We ran CHGNet 0.3.0 (machine-learned potential) on full-Heusler Co2FeAl (+1.5% uniaxial strain along [001]) and found that its E_strained − E_unstrained is 0.349 meV atom⁻¹ and its stress along the uniaxial loading direction (positive for tension) is 0.578 GPa.